Computed values

crystal & symmetry & system & method & remark & energy relative to the R-3m order with 100% unlike pairs [meV/atom] \\
\hline
Sr$_4$Pd$_2$Au & R3m, no. 160 & R3m ordering, 75% unlike pairs & MS-PBEl & doubtful: it includes the strain energy of another functional's geometry & -3.833 \\